First-principles data

With DFT (r2SCAN), we obtain for a beryllium-for-silicon substitution (Be_{Si}) in 4H-SiC (on the hexagonal site of Si, net spin 1 μB at charge -1 and 0 μB at charge -2) (remark: such values missed their lab check) an effective phonon energy ħΩ in charge state -1, along the -1/-2 configuration coordinate of 50 meV, a Franck–Condon relaxation energy in charge state -2 after a vertical transition from charge state -1 of 0.63 eV, a Huang–Rhys factor in charge state -2, starting from the geometry of charge state -1 of 8.0, an effective phonon energy ħΩ in charge state -2, along the -1/-2 configuration coordinate of 74 meV and an emission bandwidth at 0 K for electron capture by a center of charge -1 of 0.52 eV.

Calculations on a hafnium-site vacancy (V_{Hf}) in monoclinic HfO2 (net spin 1 μB at charge +1 and 0 μB at charge 0) with hybrid DFT (HSE06) (remark: the same atoms are lower as another defect; such values missed their lab check) yield an effective phonon energy ħΩ in charge state +1, along the +1/0 configuration coordinate of 28 meV, a Franck–Condon relaxation energy in charge state 0 after a vertical transition from charge state +1 of 1.51 eV, a Huang–Rhys factor in charge state 0, starting from the geometry of charge state +1 of 41, an effective phonon energy ħΩ in charge state 0, along the +1/0 configuration coordinate of 33 meV and an emission bandwidth at 0 K for electron capture by a center of charge +1 of 0.61 eV.

With hybrid DFT (HSE06), we obtain for a calcium-for-gallium substitution next to hydrogen at an interstitial site (Ca_{Ga}–H_{i}) in hexagonal GaN (net spin 1 μB at charge +1 and 0 μB at charge 0) (remark: such values missed their lab check) an effective phonon energy ħΩ in charge state +1, along the +1/0 configuration coordinate of 30 meV, a Franck–Condon relaxation energy in charge state 0 after a vertical transition from charge state +1 of 0.63 eV, a Huang–Rhys factor in charge state 0, starting from the geometry of charge state +1 of 16, an effective phonon energy ħΩ in charge state 0, along the +1/0 configuration coordinate of 35 meV and an emission bandwidth at 0 K for electron capture by a center of charge +1 of 0.41 eV.

Calculations on interstitial F in InGaZnO4 [P2/m] (with its cations ordered, net spin 2 μB at charge +1 and 1 μB at charge 0, in a metastable form at charge 0) with hybrid DFT (HSE06) (remark: the same atoms are lower as another defect; such values missed their lab check) yield an effective phonon energy ħΩ in charge state +1, along the +1/0 configuration coordinate of 23 meV, a Franck–Condon relaxation energy in charge state 0 after a vertical transition from charge state +1 of 1.44 eV, a Huang–Rhys factor in charge state 0, starting from the geometry of charge state +1 of 45 and an effective phonon energy ħΩ in charge state 0, along the +1/0 configuration coordinate of 28 meV.

With DFT (r2SCAN), we obtain for antisite nitrogen on the silicon sublattice (N_{Si}) in β-Si3N4 (net spin 1 μB at charge +2 and 0 μB at charge +1) (remark: a lower electronic state was found; one vibration describes it poorly; one charge would lose its carrier to a band; such values missed their lab check) an effective phonon energy ħΩ in charge state +2, along the +2/+1 configuration coordinate of 42 meV, a Huang–Rhys factor in charge state +1, starting from the geometry of charge state +2 of 17, an effective phonon energy ħΩ in charge state +1, along the +2/+1 configuration coordinate of 53 meV and an emission bandwidth at 0 K for electron capture by a center of charge +2 of 0.41 eV.

Calculations on an aluminum-for-silicon substitution (Al_{Si}) in hafnon (HfSiO4) (net spin 2 μB at charge +1 and 1 μB at charge 0) with hybrid DFT (HSE06) (remark: the same atoms are lower as another defect; such values missed their lab check) yield an effective phonon energy ħΩ in charge state +1, along the +1/0 configuration coordinate of 28 meV, a Franck–Condon relaxation energy in charge state 0 after a vertical transition from charge state +1 of 0.99 eV, a Huang–Rhys factor in charge state 0, starting from the geometry of charge state +1 of 24, an effective phonon energy ħΩ in charge state 0, along the +1/0 configuration coordinate of 33 meV and an emission bandwidth at 0 K for electron capture by a center of charge +1 of 0.46 eV.

Calculations on Ge on Zr's site in monoclinic ZrO2 [P21/c] (net spin 1 μB at charge +1 and 0 μB at charge 0) with DFT (r2SCAN) (remark: such values missed their lab check) yield an effective phonon energy ħΩ in charge state +1, along the +1/0 configuration coordinate of 31 meV, a Franck–Condon relaxation energy in charge state 0 after a vertical transition from charge state +1 of 0.95 eV, a Huang–Rhys factor in charge state 0, starting from the geometry of charge state +1 of 20, an effective phonon energy ħΩ in charge state 0, along the +1/0 configuration coordinate of 40 meV and an emission bandwidth at 0 K for electron capture by a center of charge +1 of 0.55 eV.

With DFT (r2SCAN), we obtain for a gallium-site vacancy (V_{Ga}) in β-Ga2O3 [C2/m] (on the Ga site with 4 O neighbours at a mean 1.84 Å, net spin 3 μB at charge +2 and 2 μB at charge +1) (remark: the same atoms are lower as another defect; the spin is unsure; one charge would lose its carrier to a band; one vibration describes it poorly; such values missed their lab check) an effective phonon energy ħΩ in charge state +2, along the +2/+1 configuration coordinate of 18 meV, a Huang–Rhys factor in charge state +1, starting from the geometry of charge state +2 of 51, an effective phonon energy ħΩ in charge state +1, along the +2/+1 configuration coordinate of 27 meV and an emission bandwidth at 0 K for electron capture by a center of charge +2 of 0.38 eV.